Sc₄TaNbCo₆ (space group I4/mmm) by PBEsol+SOC -> density of states within about 0.4 eV of the Fermi level 0.854 states/eV per atom, largest spin moment on one atom 0.791 μB, largest orbital moment on one atom, in size 0.044 μB
Ge₄Si₅C₃ (space group P3m1), -0.8% equibiaxial strain in (0001) by r²SCAN -> lattice constant a 3.505 Å, lattice constant c 17.70 Å, density 4.117 g/cm³, mean distance to the nearest neighbour 2.068 Å, shortest distance from C to its first shell of neighbours 1.885 Å, longest distance from C to its first shell of neighbours 2.122 Å
NbRu3O8 (space group C2/m), -1% biaxial strain in the (001) plane by SevenNet-l3i5 (machine-learned potential) -> volume 11.2 Å³ per atom
Al₂B₅N₄As₃ (space group Imm2) by GAM (remark: doubtful: it includes the strain energy of another functional's geometry) -> formation energy 0.26 eV per atom
NaNCO (space group R3m) by G0W0+BSE -> binding energy of the lowest direct exciton 2.355 eV, energy of the lowest bright exciton 5.993 eV, refractive index at 589 nm with excitons 1.484 [measured: refractive index 1.389 (F5_1 type, at 589 nm, in the basal plane)]
Zr₂MoSiC₄ (space group P3m1) by HSE06 -> calculated band gap 0.00 eV
Sc₂IrZn (space group Fm3̄m) by WC -> volume 17.0 Å³ per atom
Al₂SnS (space group I4̄2d) by LAK (remark: doubtful) -> mean electron effective mass 0.39 electron masses
Nb₂CrFe₃ (space group P6₃/mmc), [0001] axis strained uniaxially by +2.4% by PET-OMat-S (machine-learned potential) -> volume 13.3 Å³ per atom
Hf₂MoPb (space group P4/mmm) by r²SCAN -> density of states within about 0.2 eV of the Fermi level 0.420 states/eV per atom, mean Fermi velocity 4.734 10⁵ m/s, shear modulus (Hill average) 49.63 GPa, Young's modulus (Hill average) 132.5 GPa, elastic constant C11 205.4 GPa, elastic constant C12 118.8 GPa
Sr2In6Pb (space group P-3m1) by AM05 (remark: doubtful: it includes the strain energy of another functional's geometry) -> formation energy -0.33 eV per atom
InCrBF₆ (space group P1), all spins aligned parallel by revPBE0 -> net magnetic moment 0.44 μB per atom